Simulation summary

orthorhombic VPt2Si3 [Pmc21, orthorhombic] by DFT (PBEsol) => V/N 14.1 Å^3/atom
orthorhombic V2NbMoO8 [Cmmm, orthorhombic], biaxially strained by -2% in the (100) plane by PET-OMat-S (machine-learned potential) (remark: doubtful: it relaxed to a cell whose proportions differ from the given one's by over 8%) => V/N 11.1 Å^3/atom